Simulation summary

We ran r2SCAN on HSE06 geometries on Ti replacing Zr complexed with Si replacing Zr (Ti_Zr–Si_Zr) in monoclinic ZrO₂ (P2₁/c, No. 14) (charge -1, spin 1/2, about C1 symmetry, nucleus: Ti with 7 O at 2.01 to 2.37 Å and 1 Si at 2.84 Å, part of the defect and with the most spin) and found that its net spin on the atom (in its Voronoi cell) is 0.873 electrons.
When the transition state of the first step of aqueous silicon–nitrogen bond cleavage by H₂F₃⁻ in the silicon nitride model compound Si(NHSiH₃)(OH)₂–NHSiH₃ (3 further explicit waters, etchant at 1 mol/L, associative path; at this point: Si-F forms and H transfer) is calculated with ωB97M-V/SMD//B3LYP-D4, the Si-N Wiberg bond order (bond to the leaving group) is 0.50, the intrinsic atomic orbital charge on the central Si is 1.83 e, the intrinsic atomic orbital charge on the leaving N is -0.96 e and the Si-F Wiberg bond order (forming bond) is 0.13.
We ran r2SCAN on Mo substituting for Ni at the Σ9 (221)[1-10] symmetric tilt grain boundary in CsCl-type NiAl (one solute atom per 0.74 nm²) (remark: not checked against measurements; the cut leaves faces that lie above the crystal's plain ones) and found that its Rice-Wang change in the work of separation per solute atom (negative if embrittling) (solute at its most stable site on either fracture surface) is 0.34 eV, its change in the work of separation per area (solute at its most stable site on either fracture surface) is 0.07 J/m² and its free-surface segregation energy from a substitutional site in bulk NiAl (negative if bound) (solute at its most stable site on either fracture surface) is -0.17 eV.
When a Ga atom (bonded to 4 O at 1.84 to 1.91 Å) in In-Ga-Zn oxide (amorphous, 2:1:3 metal atomic ratio) (defect-free, melt-quenched sample 7) is calculated with LAK on r2SCAN geometries (remark: such values missed their lab check; a learned potential made the glass), the quadrupole coupling C_Q of ⁷¹Ga is 14.3 MHz.
We ran PW6B95-D3(BJ)//ωB97X-D3(BJ) on ligand exchange between Ti(CH₃)Cl₃ and SiH₃N(CH₃)₂ to give Ti(N(CH₃)₂)Cl₃ and SiH₃CH₃ in the gas phase (remark: not checked against measurements) and found that its activation enthalpy at 298 K (from separated reactants, singlet path) is 42.3 kJ/mol.
When Mg interface diffusion at the Cu(111) ∥ TaN(0001) CSL interface (WC-type TaN, Ta termination) (4:3 coincidence cell, rotation angle 30°, TaN strained by -0.6% and -0.6%) is calculated with r2SCAN (remark: this method missed its lab check; an idealized interface), the energy of the substitutional Mg above the most stable state of Mg there is 0.00 eV and the energy of the pair of substitutional Mg and a vacancy on Cu sites above the most stable state of Mg there is 0.29 eV.
When the reaction Sc(NH2)2* + F* → Sc vacancy + ScF(NH2)2(g) at a top Sc atom (originally bonded to 5 F) on fivefold site on the (100) surface of ScF₃ (1.62 nm² slab cell) is calculated with ωB97M-V//r2SCAN+rVV10 (remark: not checked against measurements; includes a rearrangement of the surface; the vacancy's form may be peculiar to r2SCAN+rVV10), the desorption energy of the etch product is 5.92 eV.
We ran r2SCAN+rVV10//rev-vdW-DF2 on *SiF₃ → *SiF₂ + *F over Ir(100) (remark: not checked against measurements) and found that its reaction energy (each species adsorbed separately) is 0.69 eV.
When In diffusion by exchange with a vacancy in Ti₂AlC (P6₃/mmc, No. 194) (on the Al sublattice, in a pair with one Al vacancy) is calculated with PBEsol on r2SCAN geometries (remark: the same calculation in r2SCAN missed its lab check), the activation energy of diffusion at a fixed vacancy concentration is 0.75 eV.
We ran r2SCAN on one extra Au atom in organosilicate glass (SiCOH) with a 1:1 methyl:Si ratio (q = -1, average of the lowest-energy sites of the cells) (remark: this method missed its lab check; the glass is a bond-switching model) and found that its distance from Au to its nearest atom is 1.95 Å.
We ran r2SCAN on an H atom (of a hydroxyl; nearest O at 0.967 and 2.41 Å; its O has In at 2.27 Å (which has 5 O), In at 2.28 Å (5 O), In at 2.29 Å (6 O)) at interstitial H (charge +1; as a hydroxyl; nearest metals In at 2.5 Å, Ga at 2.6 Å, In at 2.7 Å, In at 2.7 Å and In at 2.7 Å) in In-Ga-Zn oxide (amorphous, 3:1:1 metal atomic ratio) (remark: such values missed their lab check, which had only other elements; a learned potential made the glass) and found that its quadrupole coupling C_Q of ²H is 0.302 MHz and its field-gradient asymmetry η is 0.04.
We ran ωB97X-D3(BJ) on the SiH(CH₃)₃ + SiCl(CH₃)₃ → SiHCl(CH₃)₂ + Si(CH₃)₄ ligand-exchange transition state in the gas phase (S = 0 pathway, step 2 of 2) and found that its Si-C distance (bond that the reaction breaks) is 2.20 Å, its Si-C Mayer bond order (bond that the reaction breaks) is 0.57, its Si-Cl distance (bond that the reaction breaks) is 3.72 Å, its Si-Cl Mayer bond order (bond that the reaction breaks) is 0.04, its Si-Cl distance (bond that the reaction forms) is 2.67 Å and its Si-Cl Mayer bond order (bond that the reaction forms) is 0.40.
We ran r2SCAN on a native O interstitial complexed with La replacing Al (Oᵢ–La_Al) in alpha-Al₂O₃ (charge 0, C1 symmetry, local vibrational mode: the 2nd highest of 2, mainly a stretch of Al-O) (remark: its lab check passed, but had no case like this; may lie within the host's longitudinal optical band) and found that its isotope shift of the harmonic wavenumber (¹⁸O in place of ¹⁶O at the defect's O) is -6.3 cm-1.
We ran HSE06 on r2SCAN+rVV10 geometries on Mg+Ge co-substituted rocksalt AlN (cation-site fractions: 8.33% Mg, 8.33% Ge) (fully relaxed, single Al₄₀Mg₄Ge₄N₄₈ SQS) (remark: not checked against measurements) and found that its highest filled level relative to the wurtzite phase's (aligned at the anions) is 0.45 eV and its lowest empty level relative to the wurtzite phase's (aligned at the anions) is 0.25 eV.
We ran r2SCAN+rVV10 on the band of the antisymmetric N-C stretch of CH3 bonded to N (3 modes per cell) at the reacting site after the step O-H* + Hf(NMe2)4 → O-Hf(NMe2)3* + HNMe2 on 2×1-reconstructed (100) face of germanium with each row consisting of identically oriented OH–Ge–Ge–H dimers (1.3 nm² per periodic cell) (remark: the product may have lower forms) and found that its harmonic wavenumber of the band's lowest mode is 1170 cm-1 and its harmonic wavenumber of the band's highest mode is 1181 cm-1.
We ran r2SCAN on heavily Lu-doped In₂O₃ (Ia-3) with 1.56% substitution on the In sublattice (4.8×10²⁰ cm⁻³) (periodic array of neutral dopants, site beside 6 O, at the undoped r2SCAN lattice, a competing form, moved to the site beside 6 O, site symmetry -3) (remark: not checked against measurements) and found that its energy relative to the preferred form with site symmetry 2 is 0.08 eV, its mean nearest-neighbor distance of Lu is 2.201 Å and its displacement of Lu from the lattice site is 0.00 Å.
When an isolated W adatom on Cu(110) under 1.5% biaxial compressive strain is calculated with RPBE (remark: not checked against measurements; the adatom is metastable, as it's lower once it enters or rearranges the surface; the adatom is partly embedded, or the surface buckles under it), the hopping diffusion barrier in the easiest direction is 0.270 eV, the hopping diffusion barrier in the second easiest direction is 1.864 eV and the barrier for exchange with a surface atom is 0.020 eV.
When the reaction O(g) → O(surface) on rearranged bare-surface C54-TiSi₂(001) with 15.3 O atoms per nm² adsorbed (1.57 nm² slab cell) is calculated with RPBE//r2SCAN+rVV10 (remark: not checked against measurements; a rebuilt layer, which a real surface needn't reach), the mean reaction energy (from zero up to this coverage) is -6.53 eV.
When an In atom (neighbours O at 2.11, 2.15, 2.19, 2.19 and 2.26 Å; H at 1.88 Å; nearest metal Ga at 3.05 Å; 1.88 Å from the defect) at an O vacancy holding one H (charge -1; as H on metal; the missing O was bonded to 4 In; nearest metals In at 2.1 Å, In at 2.2 Å, In at 2.3 Å, In at 2.4 Å and Ga at 2.7 Å) in a-In-Ga-O (cation ratio In:Ga = 2:1) is calculated with r2SCAN (remark: not checked against measurements; a learned potential made the glass; it may ionize in a larger cell; metals trap two of the electrons, and in HSE06 such forms are almost never as stable as charge +1; without the cell's charged background, about 0.2 eV higher per unit of positive charge; with the core hole its sign may differ), the initial-state In 1s binding-energy shift (relative to its element's mean in the defect-free film) is -0.12 eV and the initial-state In 1s binding-energy shift (relative to the same atom without the defect) is 0.17 eV.
We ran DD-PBE0 on HSE06 geometries on Ta replacing Hf complexed with Sc replacing Hf (Ta_Hf–Sc_Hf) in ordered Hf₀.₅Zr₀.₅O₂ (Pc, No. 7) (polar orthorhombic phase, Hf and Zr in alternate (001) planes, charge +1, spin 1/2, about C1 symmetry, nucleus: O with 2 Hf at 2.04 to 2.22 Å and 1 Zr at 2.15 Å, 2.56 Å from the atom with the most spin) and found that its isotropic ¹⁷O hyperfine coupling a is -15.9 MHz, its axial ¹⁷O hyperfine coupling b (A∥ = a + 2b) is -18.4 MHz, its quadrupole coupling eQVzz/h of ¹⁷O is 2.09 MHz and its net spin on the atom (in its Voronoi cell) is 0.108 electrons.
We ran HSE06 on Sb replacing N (Sb_N) in AlN (charge -1, spin 1/2, about Cs symmetry, nucleus: Al with 3 N at 1.92 to 1.93 Å, 1 Sb at 2.41 Å and 2 Al at 2.61 to 2.63 Å, with the most spin) (remark: the isotropic part lacks core polarization) and found that its principal ²⁷Al hyperfine value (smallest in size) is 292 MHz, its principal ²⁷Al hyperfine value (middle in size) is 292 MHz and its principal ²⁷Al hyperfine value (largest in size) is 382 MHz.
We ran r2SCAN on a Zn atom (bonded to 4 O; 3.24 Å from the defect) at an O vacancy with one H 4.0 Å away (charge -1; as H on metal; the missing O was bonded to 1 Ga and 2 Zn; the metals nearest to the vacant site are Zn at 1.4 Å, Zn at 1.7 Å, Ga at 2.1 Å, Ga at 3.1 Å and Zn at 3.2 Å) in a-Ga-Zn-O (cation ratio Ga:Zn = 1:2) (remark: not checked against measurements; a learned potential made the glass; metals trap two of the electrons, and in HSE06 such forms are almost never as stable as charge +1; without the cell's charged background, about 0.2 eV higher per unit of positive charge; with the core hole its sign may differ) and found that its initial-state Zn 1s binding-energy shift (relative to its element's mean in the defect-free film) is 0.24 eV and its initial-state Zn 1s binding-energy shift (relative to the same atom without the defect) is -0.05 eV.
We ran TASK on an Al vacancy in the interfacial region of pseudomorphic Al₀.₂₅Ga₀.₇₅N on GaN(0001) (3.5 Å into the Al₀.₂₅Ga₀.₇₅N from interface 2, the N-face (000-1) of GaN against Al₀.₂₅Ga₀.₇₅N, site bonded to 4 N) (remark: one site in one model; shallow levels aren't counted; the defect moves or rebonds away from this site) and found that its stable charge with the Fermi level at the VBM of GaN is 3 e and its stable charge with the Fermi level at the CBM of GaN is -3 e.
We ran r2SCAN ΔSCF on a Ga atom (with a share of the trapped electrons; neighbours O at 1.89, 1.95 and 1.98 Å; nearest metal Ga at 2.59 Å; 1.41 Å from the defect) at an O vacancy (charge 0; the missing O was bonded to 3 Ga; nearest metals Ga at 1.4 Å, Ga at 1.6 Å, Ga at 2.8 Å, Ga at 3.2 Å and Ga at 3.4 Å) in a-In-Ga-O (cation ratio In:Ga = 1:5) (remark: not checked against measurements; a learned potential made the glass) and found that its core-level Ga 2p binding-energy shift (relative to its element's mean in the defect-free film) is -0.09 eV.
We ran HSE06 on Zn on Si's site near the interface of amorphous SiO₂ on amorphous InGaZnO₄ (model 2) (at a depth of 1.9 Å in amorphous SiO₂ from interface 2, 4-fold coordinated by O) (remark: one site in one model; a metastable level; includes a wider rearrangement of the stack; not converged with the cell's size; this method missed its lab check) and found that its transition level above valence band of amorphous InGaZnO4 (-1/-2) is 1.52 eV, its transition level below conduction band of amorphous InGaZnO4 (-1/-2) is 1.11 eV, its transition level above valence band of amorphous SiO2 (-1/-2) is 2.35 eV and its transition level below conduction band of amorphous SiO2 (-1/-2) is 5.12 eV.
We ran r2SCAN+rVV10 on the band of the bend of OH bonded to Si (one mode per cell) at the reacting site before the step O-H* + (O)2MoCl3* → (O)3MoCl2* + HCl (earlier: MoCl5 binds at O-H and loses Cl as HCl, then the grafted group loses Cl as HCl to another O-H) on OH-terminated amorphous SiO₂ (4.1 OH nm⁻²) (1.5 nm² per periodic cell) (remark: such values missed their lab check in r2SCAN+rVV10; one small patch, and a learned potential made the glass; noisy force constants) and found that its harmonic wavenumber is 1038 cm-1.
We ran binary-encounter-Bethe (BEB) theory on G0W0 levels//ωB97X-D3(BJ) on gaseous GeH3(NEtMe) (name: (ethylmethylamino)germane) (remark: not checked against measurements) and found that its electron-impact ionization rate coefficient (Maxwellian electrons, kT = 2 eV) is 4.3e-16 m³/s, its electron-impact ionization rate coefficient (Maxwellian electrons, kT = 3 eV) is 3.4e-15 m³/s, its electron-impact ionization rate coefficient (Maxwellian electrons, kT = 5 eV) is 2.2e-14 m³/s and its electron-impact ionization rate coefficient (Maxwellian electrons, kT = 10 eV) is 1.1e-13 m³/s.
We ran r2SCAN+rVV10 on bare Si(111)-(2×2) with adatoms and rest atoms, with adsorbed PH₃ (adsorbed as the whole molecule, 0.65 per square nanometre) (remark: the gap nearly closes, so it's sensitive to the cell and method) and found that its vacuum level shift on adsorption is -0.55 eV and its magnitude of the adsorbate's Hirshfeld spin moment is 0.00 μB.
We ran HISS + transition-state theory with r2SCAN prefactors on interstitial H in amorphous In-Ga-O with an In/Ga atomic ratio of 1/2 (S6 (180-atom structural model)) (remark: a learned potential made the glass; the activation energy is too high, to judge by measurements) and found that its log10 of the defect's diffusivity in cm²/s (charge +1, at 100 °C) is -17.3, its log10 of the defect's diffusivity in cm²/s (charge +1, at 200 °C) is -14.1 and its log10 of the defect's diffusivity in cm²/s (charge +1, at 300 °C) is -12.0.
When Mo replacing Mg (Mo_Mg) in ordered Mg₀.₅Zn₀.₅O (Pmc2₁, No. 26) (ordered alloy, under the most favorable growth conditions for the defect, Δμ_Mo = -0.15 eV and Δμ_Mg = -2.72 eV relative to the elemental phases) is calculated with r2SCAN with HSE06 band edges (remark: the host itself is unstable; the chemical potentials are unsure; an unsure finite-size correction; not checked against measurements), the formation energy with Fermi level at valence band top (charge +4) is -5.88 eV, the formation energy with Fermi level at valence band top (charge +3) is -5.14 eV, the formation energy with Fermi level at valence band top (charge +2) is -3.83 eV and the formation energy with Fermi level in mid gap is 0.04 eV.
When gaseous RuCl2Br (name: bromodichlororuthenium) is calculated with binary-encounter-Bethe (BEB) theory on Hartree-Fock orbitals with an ωB97M-V threshold (remark: not checked against measurements), the total electron-impact ionization cross section at 10 eV is 0.0165 Å² and the total electron-impact ionization cross section at 12 eV is 0.176 Å².
We ran ωB97M-V with measured sublimation enthalpies and rev-vdW-DF2's formation energy of the solid on the reaction MoH2Cp2(g) + 2/3 Si3H8(g) → MoSi2(s) + 2 CpH(g) + 8/3 H2(g) (remark: this method missed its lab check) and found that its reaction enthalpy at 298 K is -2.31 eV.